Relaxed structures from a DFT study of interstitial H in amorphous Ga-Sn-Zn oxide (Ga:Sn:Zn = 1:2:4)

They can include metastable forms and reference structures, such as a clean host or a free molecule. Learned potentials proposed many of the starting structures, and made any amorphous part.

A periodic cell (Ga10HO95Sn20Zn40, charge +1), relaxed in HSE06:
166
Lattice="12.6752 0 0 0 12.6752 0 0 0 12.6752" pbc="T T T"
O 1.794 8.982 0.115
O 11.972 1.38 0.163
O 8.925 1.629 0.243
O 5.051 6.007 0.201
Ga 8.704 12.531 0.179
Zn 5.606 11.549 0.315
O 6.432 8.752 0.51
O 4.302 0.457 0.692
Sn 8.351 8.287 0.663
O 5.869 2.997 0.759
O 0.44 3.792 0.831
O 12.298 10.678 0.858
Ga 7.712 2.736 1.08
Zn 2.448 3.774 1.057
O 2.375 5.794 1.167
Zn 2.468 12.44 1.183
O 10.168 8.744 1.419
O 10.806 5.52 1.478
Sn 0.197 5.781 1.49
Ga 12.555 2.197 1.668
Ga 4.08 6.432 1.695
Zn 10.537 10.73 1.663
O 8.693 11.507 1.697
Zn 2.236 9.226 1.943
O 6.86 0.947 2.064
O 1.319 1.149 2.114
Sn 5.039 1.797 2.111
Zn 5.659 9.077 2.218
O 3.899 8.191 2.283
O 8.308 7.201 2.436
O 5.768 11.047 2.366
O 2.542 11.086 2.541
O 3.386 2.935 2.58
O 8.481 3.387 2.642
O 12.422 7.423 2.651
Zn 10.243 4.2 2.914
O 5.052 5.646 3.021
Sn 10.361 7.359 2.951
O 11.562 2.652 3.125
Sn 7.455 12.032 3.165
O 10.954 11.777 3.309
Zn 6.819 6.32 3.387
O 0.785 5.211 3.454
Zn 4.197 11.311 3.589
O 4.116 0.616 3.672
Zn 10.601 0.967 3.837
Sn 2.296 1.436 3.793
O 1.653 8.893 3.831
O 5.756 2.741 3.85
O 6.002 8.283 4.002
O 8.303 10.32 4.039
Zn 4.355 4.244 4.096
O 10.434 5.748 4.101
Zn 1.18 10.783 4.068
O 8.655 0.774 4.272
Sn 1.034 7.057 4.298
Sn 7.735 2.974 4.43
Zn 3.873 8.413 4.394
O 10.535 8.654 4.449
Zn 0.153 3.681 4.541
Sn 10.395 10.555 4.727
O 7.387 5.028 4.828
O 1.473 12.596 4.798
O 1.945 2.944 4.93
O 6.476 12.231 4.988
O 2.932 6.864 5.101
Zn 5.335 1.175 5.212
Sn 7.28 9.114 5.245
O 3.829 10.266 5.198
O 9.531 3.349 5.283
O 11.514 1.126 5.532
Zn 9.268 5.331 5.545
O 12.306 10.678 5.539
O 8.298 7.538 5.901
O 4.242 4.571 6.03
O 0.041 7.124 5.967
O 7.006 2.107 6.077
Sn 8.002 0.113 6.242
O 12.098 3.751 6.322
O 9.332 11.183 6.303
Zn 6.879 6.229 6.369
Sn 0.209 12.653 6.418
Ga 10.596 2.435 6.502
Ga 3.895 6.319 6.617
Zn 2.713 2.87 6.733
Zn 0.033 8.991 6.69
O 4.372 1.831 6.782
Zn 11.886 5.647 6.761
O 5.422 7.453 6.769
O 6.622 9.971 6.829
Zn 5.696 3.502 6.869
Sn 3.202 10.606 7.034
O 9.325 1.229 7.237
O 1.907 9.024 7.248
O 1.05 1.578 7.344
O 9.972 5.684 7.348
Zn 9.646 7.666 7.375
O 1.563 11.621 7.459
O 6.527 5.04 7.756
O 11.111 8.86 7.855
Zn 10.404 10.694 7.907
O 6.983 0.084 8.042
O 11.663 12.14 7.956
O 4.162 11.962 8.142
Sn 0.267 3.096 8.301
O 2.118 3.922 8.254
O 3.259 6.612 8.326
Sn 6.114 8.759 8.331
O 4.173 9.411 8.447
Zn 8.115 1.991 8.523
O 10.958 2.699 8.487
Sn 4.959 1.054 8.561
O 8.244 8.469 8.601
O 12.304 5.046 8.695
O 6.253 2.6 8.76
H 8.501 9.385 8.852
Zn 1.571 5.678 9.074
Sn 2.486 8.425 9.106
Zn 10.662 0.626 9.228
Zn 0.723 11.614 9.222
Ga 6.782 4.288 9.348
Sn 10.355 4.809 9.262
O 8.574 3.836 9.495
O 9.214 10.932 9.479
O 0.862 7.424 9.627
Zn 11.671 7.93 9.684
O 6.399 10.289 9.696
O 3.599 1.905 9.794
O 10.13 6.676 9.918
Zn 4.58 11.041 9.859
Sn 7.453 11.99 9.936
O 6.106 7.568 9.984
O 2.007 10.257 9.958
O 8.843 0.954 10.085
Zn 4.441 6.241 10.093
O 5.532 0.217 10.325
O 0.776 2.827 10.261
Ga 2.562 3.347 10.322
Zn 8.377 7.564 10.399
O 12.209 12.598 10.355
O 5.765 4.841 10.702
O 2.712 5.182 10.67
O 3.459 7.862 10.852
O 11.621 9.43 10.933
Ga 10.022 10.272 11.032
Zn 9.058 2.672 11.241
O 10.665 3.993 11.164
Zn 5.313 8.659 11.505
Zn 4.192 1.236 11.556
O 8.711 9.156 11.58
Zn 12.266 3.041 11.694
Ga 2.46 10.312 11.748
Zn 2.014 6.844 11.844
O 4.334 10.483 11.797
O 7.273 11.859 11.96
O 3.229 2.958 12.147
O 8.402 6.646 12.198
O 10.245 11.721 12.173
O 1.711 11.992 12.162
Sn 12.324 12.172 12.239
Zn 4.729 4.156 12.255
Zn 6.849 5.525 12.34
O 8.159 4.067 12.501
Zn 9.792 5.23 12.514
O 0.151 6.829 12.493
Zn 12.46 8.816 12.63

A periodic cell (Ga10HO95Sn20Zn40, charge -1), relaxed in r2SCAN:
166
Lattice="12.6752 0 0 0 12.6752 0 0 0 12.6752" pbc="T T T"
Zn 12.3 8.776 0.124
O 1.689 8.97 0.119
O 11.974 1.332 0.172
O 5.041 6.035 0.191
O 8.968 1.593 0.334
Zn 5.601 11.567 0.343
Ga 8.72 12.482 0.333
O 6.406 8.809 0.501
Sn 8.317 8.276 0.572
O 4.245 0.454 0.691
O 5.86 3.004 0.765
O 0.437 3.755 0.814
Ga 7.719 2.74 1.074
Zn 2.437 3.751 1.089
O 10.249 8.592 1.117
O 12.254 10.656 1.052
O 2.355 5.763 1.171
Zn 2.43 12.439 1.201
O 10.789 5.525 1.438
Sn 0.201 5.747 1.45
Ga 12.521 2.181 1.676
Ga 4.051 6.442 1.68
O 8.704 11.381 1.812
Zn 2.131 9.26 1.941
O 6.817 0.865 1.973
Zn 10.572 10.527 2.04
O 1.295 1.15 2.146
Sn 5.019 1.777 2.114
O 3.807 8.21 2.22
Zn 5.593 9.078 2.188
O 8.28 7.258 2.399
O 5.691 11.036 2.362
O 3.371 2.95 2.619
O 8.44 3.519 2.598
O 12.475 7.436 2.568
O 2.458 11.1 2.58
Sn 10.36 7.396 2.826
Zn 10.224 4.257 2.909
O 5.07 5.651 2.976
O 11.548 2.712 3.124
Sn 7.389 12.012 3.209
O 0.77 5.196 3.451
Zn 6.848 6.282 3.472
O 10.926 11.882 3.49
Zn 4.139 11.31 3.606
O 4.077 0.608 3.682
O 10.609 9.158 3.739
O 5.767 2.715 3.833
Zn 10.548 1.058 3.873
Sn 2.257 1.412 3.853
O 5.856 8.216 3.922
O 1.641 8.937 3.873
Zn 4.412 4.237 4.035
Zn 0.936 10.796 4.024
O 8.583 0.97 4.118
O 10.439 5.854 4.072
O 8.116 10.303 4.217
Sn 1.029 7.061 4.266
Zn 3.771 8.457 4.334
Sn 7.779 2.97 4.41
Zn 0.125 3.676 4.528
O 1.418 12.551 4.835
O 7.349 4.972 4.893
Sn 10.172 10.69 4.944
O 1.899 2.92 5.003
O 6.401 12.307 4.974
O 2.94 6.876 5.101
Zn 5.347 1.22 5.231
O 9.605 3.427 5.239
O 3.967 10.249 5.234
Sn 7.053 8.943 5.28
Zn 9.232 5.419 5.5
O 11.525 1.219 5.552
O 12.22 10.639 5.614
O 8.345 7.45 5.662
O 12.611 7.218 5.876
O 4.274 4.605 5.971
O 7.058 2.154 6.108
Sn 8.102 0.086 6.248
O 12.158 3.825 6.321
Ga 10.607 2.533 6.532
Sn 0.128 12.627 6.455
Zn 2.91 3.168 6.646
Ga 4.056 6.397 6.567
O 5.572 7.591 6.667
Zn 0.104 9.013 6.746
O 9.534 9.747 6.701
O 4.393 1.894 6.779
Zn 5.813 3.567 6.796
Zn 11.914 5.722 6.776
Zn 7.217 6.386 6.852
O 6.959 9.966 6.947
H 8.575 9.988 6.905
Sn 3.22 10.628 7.033
O 1.993 8.975 7.231
O 9.377 1.322 7.296
O 9.999 5.742 7.342
Zn 9.71 7.762 7.375
O 0.937 1.45 7.521
O 1.504 11.541 7.473
O 6.29 5.139 7.841
O 11.543 12.048 7.944
O 6.986 0.139 8.097
O 11.397 8.604 8.112
O 2.171 3.93 8.222
Zn 10.665 10.391 8.215
O 4.144 12.002 8.162
Sn 0.302 3.127 8.268
O 3.367 6.638 8.283
O 8.042 7.722 8.431
Sn 6.259 8.771 8.45
O 4.276 9.445 8.438
Zn 8.142 2.07 8.52
O 10.954 2.891 8.474
Sn 5.006 1.087 8.554
O 12.403 5.138 8.678
O 6.278 2.645 8.768
Zn 1.666 5.691 9.023
Sn 2.592 8.443 9.107
Sn 10.412 4.801 9.246
Zn 10.528 0.35 9.316
Zn 0.792 11.69 9.268
Ga 6.764 4.324 9.379
O 8.56 3.933 9.459
O 9.359 11.121 9.551
O 3.625 1.919 9.805
O 1.021 7.405 9.769
O 6.463 10.328 9.753
Zn 11.803 7.805 9.912
O 2.078 10.291 9.946
Zn 4.601 11.053 9.877
Sn 7.481 12.047 9.996
O 8.825 1.036 10.129
O 5.991 7.603 10.091
O 0.805 2.866 10.25
Zn 4.469 6.254 10.153
O 10.273 6.571 10.166
Ga 2.592 3.357 10.336
Zn 8.459 7.467 10.3
O 5.528 0.227 10.364
O 12.192 12.527 10.396
O 2.772 5.19 10.651
O 5.749 4.809 10.756
O 3.451 7.909 10.913
O 11.632 9.446 11.029
Ga 9.996 10.244 11.087
O 10.685 3.916 11.168
Zn 9.097 2.644 11.284
O 8.639 9.113 11.441
Zn 4.206 1.24 11.562
Zn 5.261 8.668 11.572
Zn 12.27 2.944 11.671
Zn 1.908 6.938 11.75
Ga 2.438 10.276 11.764
O 4.315 10.509 11.826
O 7.295 11.868 12.033
O 8.352 6.615 12.139
O 3.211 2.945 12.172
O 10.215 11.698 12.216
O 1.653 11.938 12.202
Zn 4.684 4.174 12.297
Sn 12.261 12.072 12.314
Zn 9.832 5.274 12.402
Zn 6.838 5.476 12.356
O 0.085 6.799 12.445
O 8.181 4.036 12.46

A periodic cell (Ga10HO95Sn20Zn40, charge -1), relaxed in HSE06:
166
Lattice="12.6752 0 0 0 12.6752 0 0 0 12.6752" pbc="T T T"
Zn 12.316 8.787 0.114
O 1.697 8.993 0.123
O 11.989 1.336 0.177
O 5.044 6.015 0.205
O 8.943 1.589 0.318
Zn 5.603 11.584 0.348
Ga 8.711 12.481 0.319
O 6.422 8.778 0.509
Sn 8.324 8.251 0.574
O 4.248 0.466 0.695
O 5.86 2.991 0.768
O 0.441 3.762 0.826
O 12.232 10.669 1.037
Ga 7.716 2.74 1.073
Zn 2.441 3.746 1.093
O 10.233 8.588 1.134
O 2.361 5.753 1.202
Zn 2.433 12.442 1.205
O 10.809 5.514 1.441
Sn 0.21 5.749 1.468
Ga 12.533 2.186 1.679
Ga 4.057 6.438 1.687
O 8.693 11.402 1.808
Zn 2.167 9.264 1.942
O 6.802 0.857 1.977
Zn 10.558 10.529 2.041
Sn 5.021 1.778 2.119
O 1.307 1.162 2.154
O 3.826 8.205 2.229
Zn 5.612 9.077 2.193
O 8.289 7.251 2.398
O 5.703 11.034 2.368
O 3.383 2.938 2.616
O 8.444 3.5 2.597
O 12.464 7.421 2.59
O 2.474 11.104 2.587
Sn 10.361 7.4 2.832
Zn 10.227 4.253 2.913
O 5.075 5.667 2.99
O 11.561 2.706 3.123
Sn 7.394 12.023 3.208
O 0.775 5.21 3.463
Zn 6.86 6.274 3.482
O 10.894 11.877 3.497
Zn 4.155 11.32 3.617
O 4.077 0.617 3.69
O 10.589 9.152 3.749
O 5.778 2.711 3.826
Zn 10.544 1.057 3.881
Sn 2.262 1.398 3.855
O 5.865 8.241 3.946
O 1.635 8.924 3.862
Zn 4.436 4.235 4.031
Zn 0.971 10.79 4.048
O 8.576 0.972 4.11
O 10.424 5.861 4.063
O 8.127 10.315 4.211
Sn 1.03 7.063 4.271
Zn 3.779 8.458 4.349
Sn 7.787 2.96 4.405
Zn 0.143 3.672 4.53
O 1.395 12.563 4.833
O 7.357 4.949 4.886
Sn 10.171 10.691 4.941
O 1.906 2.896 4.999
O 6.417 12.307 4.967
O 2.928 6.889 5.114
Zn 5.366 1.22 5.233
O 9.611 3.417 5.221
O 3.917 10.266 5.246
Sn 7.089 8.953 5.267
Zn 9.226 5.407 5.492
O 11.517 1.205 5.56
O 12.206 10.647 5.619
O 8.326 7.441 5.66
O 12.624 7.207 5.876
O 4.273 4.612 5.971
O 7.062 2.153 6.093
Sn 8.122 0.081 6.239
O 12.162 3.82 6.318
Ga 10.608 2.533 6.524
Sn 0.115 12.626 6.459
Zn 2.924 3.176 6.641
Ga 4.044 6.398 6.573
O 5.55 7.581 6.695
Zn 0.095 9.004 6.744
O 9.514 9.749 6.682
O 4.408 1.897 6.786
Zn 5.824 3.566 6.785
Zn 11.904 5.714 6.774
Zn 7.2 6.412 6.885
O 6.943 9.945 6.931
H 8.565 9.999 6.89
Sn 3.213 10.633 7.05
O 9.371 1.335 7.275
O 9.99 5.734 7.336
O 1.977 9.002 7.261
Zn 9.695 7.754 7.38
O 0.884 1.444 7.542
O 1.517 11.568 7.458
O 6.308 5.115 7.841
O 11.554 12.031 7.956
O 6.996 0.134 8.09
O 11.375 8.611 8.097
O 2.152 3.921 8.209
Zn 10.633 10.394 8.201
O 4.148 12.008 8.156
Sn 0.291 3.133 8.266
O 3.345 6.648 8.28
O 8.022 7.733 8.431
Sn 6.241 8.776 8.438
O 4.264 9.451 8.438
Zn 8.149 2.057 8.52
O 10.948 2.915 8.459
Sn 5.012 1.085 8.551
O 12.395 5.135 8.674
O 6.287 2.628 8.775
Zn 1.661 5.689 9.02
Sn 2.587 8.447 9.113
Sn 10.407 4.797 9.237
Zn 10.533 0.312 9.344
Zn 0.797 11.7 9.256
Ga 6.766 4.304 9.377
O 8.563 3.93 9.467
O 9.352 11.112 9.565
O 6.469 10.336 9.725
O 3.64 1.928 9.798
O 1.02 7.411 9.768
Zn 11.798 7.813 9.889
O 2.077 10.292 9.946
Zn 4.612 11.058 9.872
Sn 7.479 12.048 9.982
O 8.825 1.021 10.124
Zn 4.464 6.259 10.144
O 10.268 6.569 10.124
O 5.97 7.624 10.077
O 0.801 2.878 10.242
Ga 2.589 3.352 10.325
Zn 8.474 7.481 10.296
O 5.533 0.229 10.352
O 12.195 12.511 10.41
O 2.773 5.183 10.635
O 5.759 4.818 10.747
O 3.442 7.912 10.908
O 11.613 9.428 11.03
Ga 9.992 10.244 11.103
O 10.685 3.92 11.158
Zn 9.092 2.648 11.277
O 8.645 9.107 11.46
Zn 4.215 1.252 11.56
Zn 5.264 8.676 11.573
Zn 12.278 2.963 11.674
Zn 1.901 6.937 11.734
Ga 2.438 10.288 11.758
O 4.314 10.514 11.822
O 7.293 11.869 12.012
O 8.368 6.609 12.135
O 3.214 2.954 12.162
O 10.215 11.708 12.212
O 1.642 11.937 12.215
Zn 4.698 4.167 12.286
Zn 6.843 5.483 12.343
Sn 12.258 12.083 12.322
Zn 9.831 5.251 12.42
O 8.178 4.034 12.467
O 0.107 6.801 12.477

A periodic cell (Ga10HO95Sn20Zn40, charge -1), relaxed in r2SCAN:
166
Lattice="12.6752 0 0 0 12.6752 0 0 0 12.6752" pbc="T T T"
O 12.054 1.417 0.018
Zn 12.422 8.702 0.083
O 5.082 6.059 0.185
O 1.716 8.974 0.166
O 9.007 1.636 0.331
Zn 5.647 11.457 0.34
Ga 8.735 12.54 0.311
O 6.431 8.883 0.528
Sn 8.336 8.311 0.639
O 4.449 0.485 0.657
O 5.93 3.019 0.772
O 0.392 3.738 0.874
Zn 2.641 12.563 1.006
Ga 7.773 2.783 1.095
Zn 2.361 3.633 1.066
O 2.393 5.73 1.12
O 12.398 10.708 1.133
O 10.771 5.583 1.446
O 10.204 8.738 1.369
Sn 0.213 5.712 1.495
Ga 4.065 6.428 1.68
Zn 10.526 10.705 1.671
Ga 12.386 1.9 1.757
O 8.727 11.482 1.819
O 1.514 1.298 1.947
Zn 2.14 9.25 2.001
O 6.917 0.929 2.136
Sn 5.11 1.812 2.142
O 3.88 8.21 2.167
Zn 5.622 9.087 2.247
O 8.292 7.21 2.41
O 5.692 11.057 2.405
O 2.459 11.193 2.374
O 11.705 0.243 2.474
O 3.466 3 2.587
O 12.445 7.425 2.599
O 8.501 3.388 2.69
Zn 10.259 4.224 2.848
Sn 10.369 7.319 2.913
Zn 0.586 11.748 2.87
O 5.066 5.625 2.987
O 11.608 2.842 3.166
Sn 7.406 11.969 3.254
H 10.639 11.295 3.39
O 0.839 5.216 3.457
Zn 6.798 6.365 3.451
Zn 3.996 11.305 3.581
O 4.117 0.622 3.677
Zn 10.596 1.054 3.821
Sn 2.321 1.538 3.751
O 1.79 8.831 3.845
O 5.766 2.768 3.893
O 5.901 8.22 3.986
Zn 4.31 4.289 4.109
O 10.454 5.712 4.087
O 8.148 10.204 4.122
O 8.753 0.584 4.328
Sn 1.084 7.054 4.291
Zn 3.772 8.42 4.351
Sn 7.715 3.085 4.494
Zn 0.146 3.709 4.527
O 10.566 8.511 4.493
O 1.299 0.005 4.559
Sn 10.24 10.389 4.796
O 2.002 3.038 4.927
O 7.399 5.089 4.894
O 3.001 6.791 5.112
O 6.454 12.235 5.072
Zn 5.348 1.173 5.22
O 4.01 10.252 5.205
O 9.511 3.366 5.377
Sn 7.042 9.047 5.365
O 11.454 1.107 5.542
Zn 9.323 5.382 5.564
O 12.094 10.676 5.645
O 8.319 7.563 5.824
O 4.276 4.538 6.045
O 0.08 7.136 5.973
O 7.036 2.099 6.102
Sn 8.032 0.076 6.292
O 12.121 3.753 6.317
Sn 0.184 12.577 6.319
O 9.262 11.084 6.407
Ga 10.598 2.422 6.545
Ga 4.008 6.319 6.613
Zn 7.08 6.286 6.627
Zn 0.046 9.027 6.632
Zn 2.753 2.86 6.719
O 5.512 7.493 6.737
O 4.394 1.797 6.794
Zn 11.936 5.661 6.767
Zn 5.707 3.484 6.891
O 6.635 10.005 6.979
Sn 3.256 10.571 7.013
O 1.936 8.999 7.221
O 9.355 1.182 7.313
O 1.059 1.539 7.266
O 10.027 5.729 7.373
Zn 9.599 7.738 7.385
O 1.595 11.608 7.365
O 6.409 5.053 7.822
O 11.133 8.819 7.92
Zn 10.44 10.647 7.926
O 11.708 12.132 7.973
O 7.007 0.065 8.098
O 4.164 11.933 8.2
Sn 0.297 3.051 8.274
O 2.174 3.873 8.258
O 3.316 6.593 8.32
O 10.957 2.752 8.485
O 8.062 7.866 8.549
Sn 6.22 8.712 8.472
O 4.218 9.388 8.486
Sn 5.031 1.008 8.564
Zn 8.183 2.018 8.572
O 12.386 5.029 8.681
O 6.307 2.584 8.77
Zn 1.62 5.654 9.029
Sn 2.509 8.409 9.095
Zn 0.705 11.569 9.16
Zn 10.602 0.414 9.324
Sn 10.421 4.793 9.255
Ga 6.796 4.28 9.388
O 8.597 3.869 9.5
O 0.884 7.387 9.588
O 9.393 11.136 9.57
Zn 11.724 7.914 9.737
O 3.68 1.898 9.795
O 6.474 10.278 9.796
O 1.98 10.239 9.94
Zn 4.621 10.987 9.89
Sn 7.51 11.983 10.008
Zn 4.432 6.22 10.124
O 10.293 6.6 10.114
O 5.914 7.564 10.125
O 8.856 1.009 10.174
O 0.817 2.77 10.245
Ga 2.602 3.314 10.297
O 5.593 0.199 10.368
Zn 8.53 7.565 10.355
O 12.137 12.358 10.409
O 2.739 5.153 10.658
O 5.766 4.776 10.752
O 3.351 7.866 10.921
O 11.663 9.376 11.069
Ga 10.094 10.281 11.065
O 10.726 3.968 11.168
Zn 9.16 2.674 11.294
Zn 4.355 1.296 11.544
O 8.741 9.176 11.542
Zn 5.202 8.585 11.628
Zn 12.379 3.109 11.735
Ga 2.42 10.243 11.743
O 4.304 10.464 11.824
Zn 1.985 6.786 11.852
O 7.331 11.862 12.052
O 1.704 11.951 12.142
O 3.262 2.932 12.153
O 8.387 6.676 12.156
Zn 4.691 4.199 12.329
Zn 6.874 5.508 12.311
Sn 12.345 12.156 12.336
Zn 9.873 5.331 12.394
O 10.286 11.629 12.368
O 8.241 4.091 12.508
O 0.132 6.744 12.468

A periodic cell (Ga10HO95Sn20Zn40, charge -1), relaxed in HSE06:
166
Lattice="12.6752 0 0 0 12.6752 0 0 0 12.6752" pbc="T T T"
O 12.062 1.413 0.029
Zn 12.458 8.702 0.045
O 5.083 6.039 0.194
O 1.731 9.004 0.169
O 8.98 1.629 0.316
Zn 5.649 11.479 0.342
Ga 8.733 12.534 0.299
O 6.446 8.851 0.54
Sn 8.339 8.285 0.635
O 4.449 0.496 0.664
O 5.93 3.009 0.778
O 0.396 3.748 0.878
Zn 2.64 12.569 1.015
Ga 7.769 2.775 1.104
Zn 2.363 3.631 1.063
O 2.402 5.727 1.129
O 12.39 10.723 1.119
O 10.784 5.578 1.448
O 10.181 8.732 1.376
Sn 0.216 5.711 1.504
Ga 4.073 6.429 1.683
Zn 10.516 10.691 1.652
Ga 12.39 1.894 1.767
O 8.728 11.501 1.818
O 1.515 1.304 1.96
Zn 2.17 9.26 2.001
Sn 5.111 1.816 2.147
O 6.906 0.929 2.152
O 3.899 8.208 2.18
Zn 5.64 9.09 2.257
O 8.302 7.197 2.4
O 5.705 11.06 2.411
O 2.46 11.206 2.389
O 11.711 0.245 2.483
O 3.471 2.985 2.584
O 12.434 7.406 2.61
O 8.501 3.37 2.699
Zn 10.26 4.224 2.857
Sn 10.37 7.322 2.909
Zn 0.587 11.755 2.888
O 5.066 5.639 2.995
O 11.62 2.847 3.165
Sn 7.415 11.978 3.254
H 10.646 11.333 3.401
O 0.85 5.226 3.457
Zn 6.799 6.378 3.457
Zn 4.006 11.317 3.594
O 4.12 0.632 3.682
Sn 2.329 1.529 3.749
Zn 10.605 1.06 3.832
O 1.784 8.811 3.83
O 5.772 2.775 3.887
O 5.922 8.236 4.009
Zn 4.321 4.293 4.113
O 10.444 5.726 4.077
O 8.157 10.217 4.114
O 8.768 0.551 4.331
Sn 1.081 7.052 4.288
Zn 3.765 8.423 4.365
Sn 7.707 3.11 4.496
Zn 0.167 3.706 4.528
O 10.544 8.541 4.46
O 1.294 0.025 4.573
Sn 10.245 10.41 4.785
O 2.011 3.009 4.931
O 7.403 5.096 4.893
O 2.98 6.806 5.133
O 6.471 12.242 5.067
Zn 5.362 1.179 5.219
O 3.968 10.263 5.219
O 9.507 3.364 5.363
Sn 7.087 9.059 5.354
O 11.458 1.111 5.556
Zn 9.325 5.383 5.556
O 12.084 10.69 5.648
O 8.316 7.563 5.829
O 4.289 4.557 6.041
O 0.07 7.138 5.952
O 7.04 2.103 6.082
Sn 8.041 0.086 6.279
O 12.13 3.76 6.315
Sn 0.175 12.58 6.328
O 9.256 11.086 6.389
Ga 10.597 2.434 6.54
Ga 3.992 6.316 6.619
Zn 7.052 6.293 6.621
Zn 0.035 9.023 6.628
Zn 2.708 2.77 6.745
O 4.402 1.793 6.802
Zn 11.935 5.664 6.771
O 5.492 7.477 6.772
Zn 5.691 3.483 6.895
O 6.62 9.98 6.958
Sn 3.243 10.574 7.026
O 9.35 1.193 7.294
O 1.025 1.544 7.288
O 1.918 9.027 7.253
O 10.024 5.715 7.369
Zn 9.584 7.715 7.409
O 1.603 11.636 7.359
O 6.448 5.024 7.815
O 11.118 8.818 7.909
Zn 10.429 10.646 7.911
O 11.711 12.121 7.981
O 7.016 0.064 8.088
O 4.166 11.937 8.19
Sn 0.278 3.071 8.277
O 2.16 3.858 8.255
O 3.298 6.602 8.321
O 10.944 2.792 8.466
Sn 6.205 8.71 8.457
O 4.207 9.393 8.483
Sn 5.039 1.001 8.563
Zn 8.188 2.006 8.573
O 8.038 7.871 8.55
O 12.379 5.036 8.682
O 6.308 2.569 8.772
Zn 1.621 5.654 9.032
Sn 2.506 8.412 9.106
Sn 10.415 4.788 9.248
Zn 0.716 11.577 9.159
Zn 10.595 0.355 9.359
Ga 6.801 4.262 9.384
O 8.599 3.862 9.514
O 0.886 7.394 9.583
O 9.391 11.131 9.578
Zn 11.723 7.913 9.716
O 3.685 1.893 9.784
O 6.482 10.285 9.765
O 1.989 10.242 9.944
Zn 4.632 10.985 9.877
Sn 7.508 11.981 9.996
Zn 4.431 6.228 10.114
O 10.282 6.599 10.07
O 5.896 7.586 10.113
O 8.854 0.992 10.168
O 0.805 2.781 10.238
Ga 2.595 3.302 10.282
O 5.598 0.197 10.356
Zn 8.533 7.572 10.351
O 12.146 12.343 10.426
O 2.744 5.139 10.647
O 5.776 4.782 10.742
O 3.343 7.86 10.92
O 11.646 9.361 11.061
Ga 10.087 10.275 11.075
O 10.724 3.973 11.159
Zn 9.15 2.679 11.291
Zn 4.355 1.298 11.54
Zn 5.205 8.595 11.628
O 8.743 9.166 11.555
Zn 12.375 3.111 11.742
Ga 2.428 10.261 11.742
O 4.31 10.471 11.819
Zn 2.007 6.747 11.856
O 7.333 11.86 12.034
O 3.262 2.933 12.141
O 8.395 6.666 12.15
O 1.701 11.959 12.152
Zn 4.7 4.19 12.314
Zn 6.877 5.505 12.306
Sn 12.348 12.161 12.346
Zn 9.866 5.308 12.412
O 10.287 11.632 12.361
O 8.237 4.085 12.525
O 0.16 6.742 12.488
